Calculated properties

Q: What does DFT-HSE06 give for the Zn–Zn complex (Zn_Ga–Zn_Ga) in GaN (charge -1, spin 1/2, about Cs symmetry, nucleus: Ga with 4 N at 1.93 to 1.96 Å, 4.91 Å from the atom with the most spin, mean of 2 alike) (remark: the isotropic part lacks core polarization)?
A: The principal ⁶⁹Ga hyperfine value (smallest in size) is -6.40 MHz, the principal ⁶⁹Ga hyperfine value (middle in size) is -14.3 MHz and the principal ⁶⁹Ga hyperfine value (largest in size) is -15.1 MHz.